Computed values

compound & system & method & remark & result \\
\hline
an adlayer of NH2 on Pt(111) & 1.29 nm² cell & optB88-vdW//rev-vdW-DF2 & - & E_f per adsorbate at 11.7 nm⁻² (average, referenced to NH₃(g) and H₂(g)) 0.40 eV \\
gas-phase reaction InMe2(StBu) → InMe2(SH) + Me2C=CH2 & - & ωB97M(2)//PBE0-D3(BJ) & not checked against measurements & ΔrH(298 K) 69.2 kJ/mol \\
InGaZnO₄ in the amorphous phase & O atom (of a hydroxyl; neighbours Ga at 2.01 Å (which has 5 O), In at 2.18 Å (4 O); H at 0.986 Å; 0.99 Å from the defect) at interstitial H (charge -1; as a hydroxyl; nearest metals Zn at 2.3 Å, Ga at 2.3 Å, In at 2.6 Å, Ga at 2.7 Å and Ga at 3.2 Å) & HSE06 on r²SCAN geometries & such values missed their lab check; a learned potential made the glass; it may ionize in a larger cell; metals trap two of the electrons, and in HSE06 such forms are almost never as stable as charge +1; includes a lasting rearrangement of the glass & ¹⁷O quadrupolar coupling constant C_Q 6.52 MHz; electric field gradient asymmetry parameter 0.42 \\
α-quartz silicon(IV) oxide & Os_Si, net spin 0 μB at charge 0 and 1 μB at charge -1, in a metastable form at charge -1 & DD-r²SCAN & the spin is unsure; a lower electronic state was found; such values missed their lab check & reorganization energy in charge state 0, from the optimized geometry of charge state -1 2.18 eV; Huang–Rhys factor S for relaxation in charge state 0 from the geometry of charge state -1 98; accepting-mode phonon energy ħΩ for charge state 0, along the 0/-1 configuration coordinate 19 meV; reorganization energy in charge state -1, from the optimized geometry of charge state 0 1.96 eV; Huang–Rhys factor S for relaxation in charge state -1 from the geometry of charge state 0 65; accepting-mode phonon energy ħΩ for charge state -1, along the 0/-1 configuration coordinate 26 meV \\